{"formula": "Pt₃Ti", "sg": "No. 221", "case": "decohesion between adjacent (100) planes, L12 structure, cut between atomic planes 1.96 Å apart, with Pt and Ti outermost on one side and Pt on the other", "xc": "r2SCAN meta-GGA", "energy per unit area to pull the two half-crystals rigidly apart by 0.15 Å [J/m2]": 0.146, "energy per unit area to pull the two half-crystals rigidly apart by 0.3 Å [J/m2]": 0.504, "energy per unit area to pull the two half-crystals rigidly apart by 0.45 Å [J/m2]": 0.978, "energy per unit area to pull the two half-crystals rigidly apart by 0.6 Å [J/m2]": 1.497, "energy per unit area to pull the two half-crystals rigidly apart by 0.8 Å [J/m2]": 2.179, "energy per unit area to pull the two half-crystals rigidly apart by 1.05 Å [J/m2]": 2.925}
{"formula": "CoSi₂", "sg": "No. 225", "case": "decohesion between adjacent (211) planes, fluorite-type structure, cut between atomic planes 1.08 Å apart, with Co and Si outermost on both sides", "xc": "r2SCAN meta-GGA", "energy per unit area to pull the two half-crystals rigidly apart by 0.15 Å [J/m2]": 0.149, "energy per unit area to pull the two half-crystals rigidly apart by 0.3 Å [J/m2]": 0.505, "energy per unit area to pull the two half-crystals rigidly apart by 0.45 Å [J/m2]": 0.959, "energy per unit area to pull the two half-crystals rigidly apart by 0.51 Å [J/m2]": 1.151, "energy per unit area to pull the two half-crystals rigidly apart by 0.6 Å [J/m2]": 1.438, "energy per unit area to pull the two half-crystals rigidly apart by 0.8 Å [J/m2]": 2.042}
{"formula": "MoSi₂", "sg": "No. 180", "case": "decohesion between adjacent (101̄1) planes, C40 structure, a cut that shares one atomic plane's atoms between the two sides, with Si outermost on both sides", "xc": "r2SCAN meta-GGA", "remark": "r2SCAN probably overstates the clean faces' magnetism; treated as a metal, though r2SCAN gives it a small gap; this cut was chosen for its relaxed work, and a flat one may break fewer bonds", "energy per unit area to pull the two half-crystals rigidly apart by 0.15 Å [J/m2]": 0.160, "energy per unit area to pull the two half-crystals rigidly apart by 0.3 Å [J/m2]": 0.547, "energy per unit area to pull the two half-crystals rigidly apart by 0.45 Å [J/m2]": 1.050, "energy per unit area to pull the two half-crystals rigidly apart by 0.55 Å [J/m2]": 1.410, "energy per unit area to pull the two half-crystals rigidly apart by 0.6 Å [J/m2]": 1.590, "energy per unit area to pull the two half-crystals rigidly apart by 0.8 Å [J/m2]": 2.283}
{"formula": "Ru", "sg": "No. 194", "case": "(0001) cleavage through a layer of substitutional Y on Ru sites, 3.95 Y per nm² or 1 per 4 primitive cells of the plane, neutral cell, cut between atomic planes 2.13 Å apart", "xc": "r2SCAN meta-GGA", "energy per unit area to pull the two half-crystals rigidly apart by 0.25 Å [J/m2]": 0.360, "energy per unit area to pull the two half-crystals rigidly apart by 0.45 Å [J/m2]": 0.933, "energy per unit area to pull the two half-crystals rigidly apart by 0.59 Å [J/m2]": 1.378, "energy per unit area to pull the two half-crystals rigidly apart by 0.65 Å [J/m2]": 1.571, "energy per unit area to pull the two half-crystals rigidly apart by 0.9 Å [J/m2]": 2.341, "energy per unit area to pull the two half-crystals rigidly apart by 1.4 Å [J/m2]": 3.553}
{"formula": "Mo", "sg": "No. 229", "case": "(100) cleavage through a layer of substitutional In on Mo sites, 2.52 In per nm² or 1 per 4 primitive cells of the plane, neutral cell, cut between atomic planes 1.58 Å apart", "xc": "r2SCAN meta-GGA", "remark": "r2SCAN probably overstates the clean faces' magnetism", "unrelaxed cleavage energy at full separation [J/m2]": 6.437}
{"formula": "RuTi", "sg": "Pm-3m", "case": "cleavage on the (100) plane, cut between atomic planes 1.53 Å apart, with Ti outermost on one side and Ru on the other", "xc": "r2SCAN meta-GGA", "remark": "r2SCAN probably overstates the clean faces' magnetism", "energy per unit area to pull the two half-crystals rigidly apart by 0.15 Å [J/m2]": 0.178, "energy per unit area to pull the two half-crystals rigidly apart by 0.3 Å [J/m2]": 0.623, "energy per unit area to pull the two half-crystals rigidly apart by 0.45 Å [J/m2]": 1.214, "energy per unit area to pull the two half-crystals rigidly apart by 0.6 Å [J/m2]": 1.861, "energy per unit area to pull the two half-crystals rigidly apart by 0.8 Å [J/m2]": 2.717, "energy per unit area to pull the two half-crystals rigidly apart by 1.05 Å [J/m2]": 3.645}
{"formula": "Cu₃Sn", "sg": "No. 59", "case": "decohesion between adjacent (001) planes, D0a structure, axes b < c < a, cut between atomic planes 1.51 Å apart, with Sn outermost on both sides", "xc": "r2SCAN meta-GGA", "energy per unit area to pull the two half-crystals rigidly apart by 1.05 Å [J/m2]": 1.002, "energy per unit area to pull the two half-crystals rigidly apart by 1.4 Å [J/m2]": 1.270, "energy per unit area to pull the two half-crystals rigidly apart by 1.9 Å [J/m2]": 1.476, "energy per unit area to pull the two half-crystals rigidly apart by 2.6 Å [J/m2]": 1.664, "energy per unit area to pull the two half-crystals rigidly apart by 3.6 Å [J/m2]": 1.760, "unrelaxed cleavage energy at full separation [J/m2]": 1.788}
{"formula": "FeAl", "sg": "Pm-3m", "case": "cleavage on the (211) plane, cut between atomic planes 1.16 Å apart, with Fe and Al outermost on both sides", "xc": "r2SCAN meta-GGA", "remark": "a lower, probably false magnetic state was set aside", "energy per unit area to pull the two half-crystals rigidly apart by 1.4 Å [J/m2]": 4.235, "energy per unit area to pull the two half-crystals rigidly apart by 1.9 Å [J/m2]": 5.140, "energy per unit area to pull the two half-crystals rigidly apart by 2.6 Å [J/m2]": 5.760, "energy per unit area to pull the two half-crystals rigidly apart by 3.6 Å [J/m2]": 6.057, "unrelaxed cleavage energy at full separation [J/m2]": 6.153}